Simulation summary

a-InGaZnO (In:Ga:Zn = 3:1:1), O atom (bonded to 3 In and 1 Zn; 2.59 Å from the defect) at an O vacancy holding two H (charge 0; as two H on metals; the missing O was bonded to 4 In; nearest metals In at 2.1 Å, In at 2.2 Å, In at 2.4 Å, In at 2.6 Å and In at 3.8 Å); DFT (r2SCAN) (remark: such values missed their lab check; a learned potential made the glass; the structure isn't a minimum in HSE06); nuclear quadrupole coupling constant C_Q of ¹⁷O: 2.41 MHz; EFG tensor asymmetry: 0.48
a-InGaZnO (In:Ga:Zn = 2:3:1), O atom (bonded to 1 In, 1 Ga and 1 Zn; 2.82 Å from the defect) at an O vacancy holding one H (charge -1; as H on metal; the missing O was bonded to 3 In; nearest metals In at 1.8 Å, In at 2.3 Å, In at 2.5 Å, Zn at 2.9 Å and Ga at 3.0 Å); DFT (r2SCAN) (remark: such values missed their lab check; a learned potential made the glass; metals trap two of the electrons, and in HSE06 such forms are almost never as stable as charge +1); nuclear quadrupole coupling constant C_Q of ¹⁷O: 2.98 MHz; EFG tensor asymmetry: 0.57
In-Ga-O in the amorphous phase (In:Ga at. ratio 2:1), O atom (neighbours Ga at 1.88 Å (which has 4 O), In at 2.10 Å (5 O), In at 2.12 Å (5 O); 3.07 Å from the defect) at an O vacancy holding one H (charge -1; as H on metal; the missing O was bonded to 2 In and 1 Ga; nearest metals Ga at 1.9 Å, In at 2.2 Å, In at 2.3 Å, In at 3.0 Å and In at 3.6 Å); HSE06 on r2SCAN geometries (remark: such values missed their lab check; a learned potential made the glass; it may ionize in a larger cell; metals trap two of the electrons, and in HSE06 such forms are almost never as stable as charge +1; includes a lasting rearrangement of the glass); nuclear quadrupole coupling constant C_Q of ¹⁷O: 4.57 MHz; EFG tensor asymmetry: 0.08
Ga-Zn-O in the amorphous phase (Ga:Zn at. ratio 5:1), O atom (bonded to 2 Ga and 1 Zn; 2.80 Å from the defect) at an O vacancy (charge 0; the missing O was bonded to 2 Ga and 1 Zn; nearest metals Ga at 1.6 Å, Ga at 1.6 Å, Zn at 2.3 Å, Ga at 2.9 Å and Ga at 3.2 Å); DFT (r2SCAN) (remark: such values missed their lab check; a learned potential made the glass); nuclear quadrupole coupling constant C_Q of ¹⁷O: 4.85 MHz; EFG tensor asymmetry: 0.70
a-InGaZnO (In:Ga:Zn = 3:2:1), O atom (bonded to 3 In and 1 Zn; 3.24 Å from the defect) at interstitial H (charge -1; as a hydroxyl; nearest metals Ga at 2.4 Å, Ga at 2.5 Å, Zn at 2.5 Å, In at 2.7 Å and In at 2.7 Å); DFT (r2SCAN) (remark: such values missed their lab check; a learned potential made the glass; it may ionize in a larger cell; metals trap two of the electrons, and in HSE06 such forms are almost never as stable as charge +1); nuclear quadrupole coupling constant C_Q of ¹⁷O: 2.12 MHz; EFG tensor asymmetry: 0.72
Ga-Zn-O in the amorphous phase (Ga:Zn at. ratio 1:1), O atom (bonded to 2 Ga and 1 Zn; to 1 Ga and 2 Zn without the defect; 3.66 Å from the defect) at an O vacancy (charge +2; the missing O was bonded to 4 Zn; nearest metals Zn at 2.3 Å, Zn at 2.5 Å, Zn at 2.7 Å, Zn at 2.7 Å and Ga at 3.3 Å); LAK on r2SCAN geometries (remark: such values missed their lab check; a learned potential made the glass); nuclear quadrupole coupling constant C_Q of ¹⁷O: 3.62 MHz
Ga-Zn-O in the amorphous phase (Ga:Zn at. ratio 2:1), O atom (bonded to 2 Ga and 1 Zn; 3.19 Å from the defect) at interstitial H (charge +1; as a hydroxyl; nearest metals Ga at 2.4 Å, Zn at 2.5 Å, Ga at 2.5 Å, Ga at 2.6 Å and Zn at 3.3 Å); DFT (r2SCAN) (remark: such values missed their lab check; a learned potential made the glass); nuclear quadrupole coupling constant C_Q of ¹⁷O: 5.26 MHz; EFG tensor asymmetry: 0.17
a-InGaZnO (In:Ga:Zn = 1:4:1), O atom (bonded to 2 Ga and 1 Zn at 1.82 to 2.00 Å) (the lower in coupling of 2 such), defect-free, quenched sample 4; LAK on r2SCAN geometries (remark: such values missed their lab check; a learned potential made the glass); nuclear quadrupole coupling constant C_Q of ¹⁷O: 4.43 MHz
amorphous Ga-Zn oxide (Ga:Zn = 1:2), O atom (bonded to 3 Zn; to 4 Zn without the defect; 3.69 Å from the defect) at an O vacancy (charge 0; the missing O was bonded to 1 Ga and 2 Zn; nearest metals Zn at 1.6 Å, Zn at 1.6 Å, Ga at 1.6 Å, Zn at 3.3 Å and Zn at 3.4 Å); HSE06 on r2SCAN geometries (remark: such values missed their lab check; a learned potential made the glass); nuclear quadrupole coupling constant C_Q of ¹⁷O: 3.09 MHz
In-Zn-O in the amorphous phase (In:Zn at. ratio 1:1), O atom (bonded to 2 In and 2 Zn; 3.53 Å from the defect) at an O vacancy (charge +2; the missing O was bonded to 3 In and 1 Zn; nearest metals Zn at 1.8 Å, In at 2.5 Å, In at 2.7 Å, In at 2.7 Å and Zn at 3.0 Å); DFT (r2SCAN) (remark: such values missed their lab check; a learned potential made the glass; includes a lasting rearrangement of the glass); nuclear quadrupole coupling constant C_Q of ¹⁷O: 3.08 MHz; EFG tensor asymmetry: 0.53
a-InGaZnO (In:Ga:Zn = 2:1:3), O atom (bonded to 2 In, 1 Ga and 1 Zn; 2.76 Å from the defect) at an O vacancy (charge 0; the missing O was bonded to 2 In and 2 Zn; nearest metals In at 1.6 Å, Zn at 1.8 Å, In at 2.3 Å, Zn at 2.5 Å and Zn at 3.4 Å); LAK on r2SCAN geometries (remark: such values missed their lab check; a learned potential made the glass); nuclear quadrupole coupling constant C_Q of ¹⁷O: -2.20 MHz
In-Zn-O in the amorphous phase (In:Zn at. ratio 1:5), O atom (bonded to 4 Zn; 3.14 Å from the defect) at an O vacancy (charge 0; the missing O was bonded to 2 In and 2 Zn; nearest metals Zn at 1.7 Å, In at 1.9 Å, In at 2.3 Å, Zn at 2.3 Å and Zn at 2.9 Å); HSE06 on r2SCAN geometries (remark: such values missed their lab check; a learned potential made the glass; it may ionize in a larger cell); nuclear quadrupole coupling constant C_Q of ¹⁷O: 4.15 MHz
amorphous In-Ga oxide (In:Ga = 1:5), O atom (bonded to 3 Ga; 3.10 Å from the defect) at interstitial H (charge -1; as a hydroxyl; nearest metals Ga at 2.5 Å, Ga at 2.5 Å, Ga at 2.6 Å, Ga at 2.6 Å and Ga at 2.9 Å); LAK on r2SCAN geometries (remark: such values missed their lab check; a learned potential made the glass; metals trap two of the electrons, and in HSE06 such forms are almost never as stable as charge +1; includes a lasting rearrangement of the glass); nuclear quadrupole coupling constant C_Q of ¹⁷O: 4.67 MHz
amorphous Ga-Zn oxide (Ga:Zn = 1:5), O atom (bonded to 4 Zn; 3.17 Å from the defect) at an O vacancy (charge +2; the missing O was bonded to 1 Ga and 2 Zn; nearest metals Ga at 1.8 Å, Zn at 2.1 Å, Zn at 2.5 Å, Zn at 3.2 Å and Zn at 3.6 Å); LAK on r2SCAN geometries (remark: such values missed their lab check; a learned potential made the glass); nuclear quadrupole coupling constant C_Q of ¹⁷O: -1.49 MHz
In-Zn-O in the amorphous phase (In:Zn at. ratio 2:1), O atom (bonded to 3 In and 1 Zn at 2.09 to 2.21 Å), defect-free, quenched sample 5; r2SCAN with semicore states (remark: such values missed their lab check; a learned potential made the glass); nuclear quadrupole coupling constant C_Q of ¹⁷O: 2.51 MHz
In-Ga-O in the amorphous phase (In:Ga at. ratio 3:1), O atom (bonded to 4 In; 3.57 Å from the defect) at interstitial H (charge -1; as H on metal; nearest metals In at 1.8 Å, Ga at 2.1 Å, In at 2.7 Å, In at 2.9 Å and In at 3.3 Å); DFT (r2SCAN) (remark: such values missed their lab check; a learned potential made the glass; usually not the lowest form at this charge; the sign means little, as η is near 1); nuclear quadrupole coupling constant C_Q of ¹⁷O: 2.43 MHz; EFG tensor asymmetry: 0.92
a-InGaZnO (In:Ga:Zn = 1:2:1), O atom (bonded to 2 Ga and 1 Zn; 2.83 Å from the defect) at an O vacancy with one H 3.9 Å away (charge -1; as H on metal; the missing O was bonded to 1 In and 2 Ga; the metals nearest to the vacant site are In at 1.4 Å, Ga at 1.7 Å, Zn at 2.2 Å, Ga at 2.8 Å and Zn at 3.6 Å); LAK on r2SCAN geometries (remark: such values missed their lab check; a learned potential made the glass; metals trap two of the electrons, and in HSE06 such forms are almost never as stable as charge +1); nuclear quadrupole coupling constant C_Q of ¹⁷O: 3.80 MHz
amorphous InGaZnO4, O atom (neighbours Ga at 1.85 Å (which has 3 O), Zn at 1.87 Å (4 O), In at 2.05 Å (5 O); 3.52 Å from the defect) at an O vacancy holding one H (charge -1; as H on metal; the missing O was bonded to 1 In, 2 Ga and 1 Zn; nearest metals Zn at 1.9 Å, Ga at 1.9 Å, In at 2.5 Å, Ga at 2.9 Å and Ga at 3.1 Å); DFT (r2SCAN) (remark: such values missed their lab check; a learned potential made the glass; it may ionize in a larger cell; metals trap two of the electrons, and in HSE06 such forms are almost never as stable as charge +1; includes a lasting rearrangement of the glass; the sign means little, as η is near 1); nuclear quadrupole coupling constant C_Q of ¹⁷O: 4.54 MHz; EFG tensor asymmetry: 0.89
a-InGaZnO (In:Ga:Zn = 1:3:2), O atom (bonded to 1 In, 1 Ga and 1 Zn; 3.77 Å from the defect) at an O vacancy with one H 3.6 Å away (charge -1; as H on metal; the missing O was bonded to 1 Ga and 3 Zn; the metals nearest to the vacant site are Zn at 1.2 Å, Ga at 1.6 Å, Zn at 2.4 Å, Ga at 3.0 Å and Ga at 3.5 Å); LAK on r2SCAN geometries (remark: such values missed their lab check; a learned potential made the glass; metals trap two of the electrons, and in HSE06 such forms are almost never as stable as charge +1); nuclear quadrupole coupling constant C_Q of ¹⁷O: 3.98 MHz
a-InGaZnO (In:Ga:Zn = 5:1:3), O atom (bonded to 2 In and 1 Ga; 3.79 Å from the defect) at an O vacancy with one H 3.7 Å away (charge +1; as H on metal; the missing O was bonded to 3 In and 1 Zn; the metals nearest to the vacant site are Zn at 1.6 Å, In at 2.1 Å, In at 2.6 Å, Zn at 3.0 Å and In at 3.0 Å); HSE06 on r2SCAN geometries (remark: such values missed their lab check; a learned potential made the glass); nuclear quadrupole coupling constant C_Q of ¹⁷O: 3.85 MHz
a-InGaZnO (In:Ga:Zn = 10:1:1), O atom (bonded to 3 In; 2.85 Å from the defect) at an O vacancy with one H 2.1 Å away (charge -1; as H on metal; the missing O was bonded to 3 In and 1 Zn; the metals nearest to the vacant site are In at 1.6 Å, In at 1.8 Å, Zn at 2.4 Å, In at 2.8 Å and In at 3.5 Å); LAK on r2SCAN geometries (remark: such values missed their lab check; a learned potential made the glass; it may ionize in a larger cell; metals trap two of the electrons, and in HSE06 such forms are almost never as stable as charge +1); nuclear quadrupole coupling constant C_Q of ¹⁷O: 2.56 MHz